Task: estimate the r²SCAN result for MoRe3Os4 [P-6m2].
Answer: cell volume per atom 14.4 Å^3/atom

Task: estimate the r²SCAN result for Cs2WO2F4 [C2/c].
Answer: cell volume per atom 19.2 Å^3/atom